Crystal & System & Functional & Isotropic ¹³C hyperfine coupling constant [MHz] & b(¹³C) (where A∥ = a + 2b) [MHz] & Atomic spin population (Voronoi partitioning) [electrons] \\
\hline
4H-SiC & complex formed by substitutional As on the Si site and substitutional Be on the Si site, 4H polytype, charge 0, spin 1/2, on the hexagonal site of Si and the quasi-cubic site of Si, about C1 symmetry, nucleus: C with 3 Si at 1.86 Å, with the most spin & PBEsol on HSE06 geometries & 45.6 & 38.9 & 0.425 \\
cubic diamond (C) & substitutional Y dopant, charge 0, spin 1/2, about Cs symmetry, nucleus: C with 3 C at 1.46 to 1.50 Å and 1 Y at 1.94 Å, with the most spin, mean of 2 alike & PBEsol on HSE06 geometries & 27.0 & 35.3 & 0.274 \\